Task: estimate the HISS result for Ag2In (space group Cmcm) (+1.5% biaxial strain in the (001) plane).
Answer: average volume per atom 19.5 A^3/atom